DFT results

We ran r2SCAN on LiCo2Ge (space group Fm-3m) and found that its Co d-band centre (occupied states only) is -1.38 eV.
We ran r2SCAN+rVV10 on MgCoGe (space group P4/nmm) and found that its Co d-band centre (occupied states only) is -1.94 eV.